## monoclinic Sn₃GeSi₂N₈ [Pm], -1.5% biaxial strain parallel to (001)
PBE results
maximum first-shell bond length around tin: 2.108 Å
(001) out-of-plane strain: 1.130 %

## monoclinic SnGe₅ [C2/m], +1% biaxial strain parallel to (001)
PBE results
maximum first-shell bond length around tin: 2.692 Å
(001) out-of-plane strain: -0.630 %